Calculated properties

hydroxylated (-111) surface of monoclinic ZrO2 with 4.5 bridging OH groups per nm², surface Zr atom (bonded to 6 O, and to O of the adsorbate; 1.3 Å below the adsorbate-free surface's top heavy atom) beside reacted dicobalt hexacarbonyl tert-butylacetylene (rearranged), coverage 0.75 per nm²; r²SCAN+rVV10 (remark: other products may be lower); minimum Zr–O bond length: 2.05 angstrom; longest Zr–O bond: 2.39 angstrom; surface–adsorbate Zr–O bond length: 2.20 angstrom